First-principles data

formula & space group & method & DMC correction to the cohesive energy [eV per atom] \\
\hline
C5H11PN2F4 & P-1 & diffusion Monte Carlo on cohesion (with LDA's fixed nodes, against r2SCAN+rVV10) & -0.01 \\
Cs2B6H6 & Fm-3m & diffusion Monte Carlo on cohesion (with LDA's fixed nodes, against r2SCAN) & -0.04 \\